Mg₃Nb₆O₁₁ (space group P3̄m1), Ca atom occupying a Mg lattice site (Ca_Mg) (4-fold site), 1 in 6; HSE; computed maximum bandgap in the neighbourhood of the Fermi energy 1.228 eV; computed HOMO-LUMO gap 1.228 eV